First-principles data

| compound | space group | case | method | remark | result | measured |
|---|---|---|---|---|---|---|
| ordered Cs0.25Rb0.5K0.25H | P4/mmm, #123 | (001)-plane biaxial strain: -1.5% | PET-OMat-S (machine-learned potential) | - | atomic volume 28 A^3/atom | - |
| ordered In0.5Ga0.5Te | P4/mmm, #123 | pressurized to 1.5 GPa | r²SCAN+rVV10 | doubtful | density of states within about 0.2 eV of the Fermi energy 0.421 states/eV per atom; mean Fermi speed 8.237 10⁵ m/s | - |
| ZrPtSSe3 | P3m1, #156 | - | r²SCAN+SOC | doubtful: it includes the strain energy of another functional's geometry | E_f -1.1 eV per atom | - |
| TiRhCu | C2/c, #15 | (010) biaxial strain, ε∥ = +4.5%, ε⊥ = 0 | r²SCAN | - | average nearest-neighbour interatomic distance 2.588 Å; minimum first-shell distance around Rh 2.570 Å; longest Rh–X distance (X = first-shell neighbor) 3.128 Å | - |
| Sr3GeO | Pm-3m, #221 | fixed Ca3GeO cell | r²SCAN | - | average nearest-neighbour interatomic distance 2.547 Å; mean distance between the strontium site and the 2 closest atoms 2.352 Å | - |
| ordered Mg0.5Zn0.5S0.25Se0.75 | P3m1, #156 | +2% strain along [11-20], no Poisson relaxation | PBEsol | without LO-TO splitting | maximum zone-center phonon frequency (no LO-TO splitting) 358 cm⁻¹ | - |
| Ag2ZnGeTe4 | I-4, #82 | - | PET-OMAD-S (machine-learned potential) | - | modulus of rigidity (Hill average) 16.39 GPa; VRH-averaged elastic modulus E 44.01 GPa; second-order elastic constant C11 61.39 GPa; second-order elastic constant C12 40.30 GPa; second-order elastic constant C13 39.82 GPa; second-order elastic constant C33 57.68 GPa | - |
| Na2ScSbTe4 | P2/m, #10 | - | r²SCAN | - | electron effective mass 0.21 m0 | - |
| Cu2ZnGeS2Se2 | Fmm2, #42 | - | PBEsol | - | E_f -0.4 eV per atom | - |
| K3F2Br | Immm, #71 | - | PBEsol | - | static dielectric constant 6 | - |
| Cd2ZnTe3 | P3m1, #156 | (0001) biaxial strain, ε∥ = +1%, ε⊥ = 0 | rMGGAC | - | calculated minimum direct energy gap 1.947 eV | - |
| β-gallium sesquiselenide | Cc, #9 | (010)-plane biaxial strain: +3% | HSE06 | - | calculated minimum direct energy gap 1.964 eV | unstrained Ga2Se3 (β, Cc): band gap = 1.98 eV (300 K, electrical) |